- PdCuIn<sub>4</sub> in I422, tetragonal, (100) slab, 6.6 Å film: hybrid DFT (HSE06) (remark: doubtful) density of states within about 0.2 eV of the Fermi energy 0.356 states/eV per atom
- ordered PbS<sub>0.5</sub>Te<sub>0.5</sub> in R-3m, rhombohedral, neutral Pb antisite on the Te site, 32-atom cell, from the pure elements: hybrid DFT (HSE06) (remark: doubtful: it includes the strain energy of another functional's geometry) E<sub>form</sub> 2.66 eV
- PdSe<sub>6</sub>Cl<sub>2</sub> in P2<sub>1</sub>/c, monoclinic, As atom occupying a Se lattice site (site 1 of 3), 1 in 24: r²SCAN+rVV10 net magnetic moment of the simulation cell (spin only) 1 μB, largest atomic spin magnetic moment 0.401 μB
- HfRhZn<sub>2</sub> in Cmm2, orthorhombic: hybrid DFT (HSE06) calculated bandgap energy 0.00 eV
- MoAl<sub>5</sub> in P6<sub>3</sub>22, hexagonal, Sb atom occupying a Mo lattice site, 1 in 8: DFT (r2SCAN) length of lattice vector a 4.903 Å, c lattice constant 8.940 Å, average distance from the dopant site to its 12 nearest neighbors 2.926 Å, change in cell volume per atom 2.471 %
- VO<sub>2</sub> in P-1, triclinic, (010) slab, 10.0 Å film: DFT (r2SCAN) magnetic moment per atom 0.33 Bohr magnetons per atom
- YPd<sub>2</sub>ZnGa<sub>2</sub> in P-3m1, trigonal, (10-10) slab, 11.0 Å film: DFT (PBEsol) density of states within about 0.2 eV of the Fermi energy 0.544 states/eV per atom
- Fe<sub>2</sub>Ni<sub>7</sub> in P-31m, trigonal, (0001) slab, 12.0 Å film: hybrid DFT (HSE06) calculated bandgap energy 0.00 eV
- trigonal Li<sub>2</sub>ZrF<sub>6</sub>: HISS calculated bandgap energy 10.21 eV
- Cu<sub>2</sub>In in Fd-3m, cubic, Ga atom occupying an In lattice site, 1 in 8: r²SCAN+SOC energy of substitution 0.24 eV
- RuCo<sub>2</sub>Rh<sub>6</sub> in Immm, orthorhombic: DFT (PBEsol) E<sub>form</sub> 0.07 eV per atom
- Hf2TiInC in P4/mmm, neutral Ti-on-In antisite, 30-atom cell: DFT (r2SCAN) mean radial shift ⟨Δr⟩ of the defect's first neighbours (negative if inward) -0.055 Å, maximum host-atom displacement 0.202 Å
- Al<sub>6</sub>BP<sub>7</sub> in R3m, rhombohedral, neutral P interstitial, 42-atom cell, from the pure elements: PET-OMat-S (machine-learned potential) E<sub>form</sub> 0.09 eV
- NiB<sub>4</sub> in R-3m, rhombohedral, N atom occupying a B lattice site (7-fold site), 1 in 52: SevenNet-l3i5 (machine-learned potential) energy of substitution 0.30 eV
- SrCu<sub>3</sub>Ge<sub>2</sub> in C2/m, monoclinic: r²SCAN+D3(BJ)+SOC density of states within about 0.4 eV of the Fermi energy 0.384 states/eV per atom
- La<sub>2</sub>GaN<sub>3</sub> in C2/c, monoclinic, (001) slab, 11.9 Å film: DFT (LDA) VBM depth below vacuum 4.24 eV
- NiZnAs in P4/nmm, tetragonal, neutral Zn antisite on the Ni site, 24-atom cell: DFT (r2SCAN) density of states within about 0.4 eV of the Fermi energy 0.351 states/eV per atom
- Ti<sub>2</sub>CAs in P6<sub>3</sub>/mmc, hexagonal, Al atom occupying an As lattice site, 25% Al: DFT (PBEsol) density of states within about 0.4 eV of the Fermi energy 0.507 states/eV per atom
- SrPtIn in Pnma, (010) surface, 9.1 Å film: hybrid DFT (HSE06) density of states within about 0.2 eV of the Fermi energy 0.420 states/eV per atom
- Mg<sub>5</sub>Pd<sub>4</sub>In<sub>4</sub> in I4/m, tetragonal, (110) slab, 8.6 Å film: hybrid DFT (HSE06) calculated bandgap energy 0.00 eV
- Sc<sub>4</sub>Co<sub>2</sub>Cu in R-3m, rhombohedral, (10-11) slab, 11.2 Å film: DFT (r2SCAN) work function Φ 3.01 eV
- NpAsS in P4/nmm, neutral S-on-As antisite, 24-atom cell: DFT (LDA) (remark: doubtful) net magnetic moment of the simulation cell (spin only) 28.25 μB
- Zr3GeN in Cmcm, Sc substituting for Zr (14-fold site), 1 in 18: r²SCAN+SOC density of states within about 0.4 eV of the Fermi energy 0.455 states/eV per atom
- NaGaSi in P63/mmc: hybrid DFT (HSE06) calculated min. direct gap 0.941 eV
- HgB<sub>2</sub>C<sub>8</sub>N<sub>8</sub> in P-3m1, trigonal, ultrathin sheet, 1 layer: DFT (LDA) cleavage energy E<sub>cl</sub> 0.30 J/m^2
- Au<sub>3</sub>InSb<sub>2</sub> in I4/mmm, tetragonal, (100) slab, 7.9 Å film: BEEF-vdW work function Φ 4.81 eV
- Cs<sub>2</sub>HgF<sub>4</sub> in I4/mmm, tetragonal, (001) slab, 14.2 Å film: DFT (r2SCAN) VBM depth below vacuum 5.24 eV
- MgLaAg<sub>2</sub> in P6<sub>3</sub>/mmc, hexagonal, (11-20) slab, 9.6 Å film: PET-OMat-S (machine-learned potential) surface energy 0.79 J/m^2
- IrRhPd in P-3m1, trigonal: TM density of states within about 0.2 eV of the Fermi energy 1.297 states/eV per atom
- Sr2CdGe2OS6 in P-421m: DFT (LDA) (remark: doubtful: it includes the strain energy of another functional's geometry) E<sub>form</sub> -1.34 eV per atom
- MoCoGe in Pnma, (001) surface, 6.9 Å film: r²SCAN+rVV10 density of states within about 0.2 eV of the Fermi energy 0.902 states/eV per atom
- W in Im-3m: SG4 incompressibility 327 GPa [experimental value: bulk modulus = 323.2 GPa (300 K)]